Computed values

crystal & space group & system & method & remark & result \\
\hline
ordered Cs2.5K0.5Bi & No. 187 & Na(K), 1 in every 4 substituted & HSE06 & - & computed highest occupied to lowest unoccupied eigenvalue gap 0.189 eV \\
In4TeS3 & Pm & Ge substituting for In (site 3 of 4), 6.25% Ge & r2SCAN0 & - & computed highest occupied to lowest unoccupied eigenvalue gap 1.517 eV; total spin moment ms of the cell 1 μB; largest single-site spin moment (m_max) 0.190 μB \\
SnPt3Se8 & No. 12 & Sb(Pt) (site 1 of 2), 1 in every 6 substituted & optB88-vdW & - & computed highest occupied to lowest unoccupied eigenvalue gap 0.000 eV \\
akimotoite (MgSiO3) & R-3 & Pt substituting for Mg, 1 in 8 & PBEsol & - & computed highest occupied to lowest unoccupied eigenvalue gap 0.975 eV \\
HgTe & F-43m & Ge substituting for Te, 1 in 27 & PBEsol & - & computed highest occupied to lowest unoccupied eigenvalue gap 0.000 eV \\
LiO2Cl & - & S substituting for Cl in a sheet, 1 in 8 & LDA & - & computed highest occupied to lowest unoccupied eigenvalue gap 0.826 eV \\
In4Al3As4Sb3 & No. 8 & Si(Al) (next to 3 As and 1 Sb), 1 in every 9 substituted & SG4 & - & computed highest occupied to lowest unoccupied eigenvalue gap 0.000 eV \\
Ge4Sb4S5Te5 & P1 & Cl substituting for S (site 4 of 5), 1 in 10 & HSE06 & - & computed highest occupied to lowest unoccupied eigenvalue gap 0.000 eV \\
Sn4GeS4Se6 & No. 156 & Bi(Sn) (site 2 of 4), 1 in every 12 substituted & SCAN+rVV10 & - & computed highest occupied to lowest unoccupied eigenvalue gap 0.000 eV \\
Ba19LaAu8Bi4 & No. 12 & - & TM & - & computed highest occupied to lowest unoccupied eigenvalue gap 0.000 eV \\
ordered Si0.5Ge0.1Sn0.4 & No. 119 & V(Sn)^× (site 2 of 2), 30-atom supercell & r2SCAN & doubtful: a label or description may not fit the structure that was computed & computed highest occupied to lowest unoccupied eigenvalue gap 0.000 eV \\
BiNbO4 & No. 2 & Si(O) (site 6 of 8), 1 in every 16 substituted & PBEsol & - & computed highest occupied to lowest unoccupied eigenvalue gap 0.571 eV \\